Calculations on the Hf$_{2}$PdNi$_{3}$Al$_{2}$ (11$\bar{2}$0) surface (P3m1) (film 10.2 angstroms in thickness) with HSE06 yield a theoretical VBM–CBM gap of 0.00 eV. With HSE12s, we obtain for the (100) surface of Y2Sc2AlN5 (C2/m) (14.1 Å film) a theoretical VBM–CBM gap of 0.21 eV.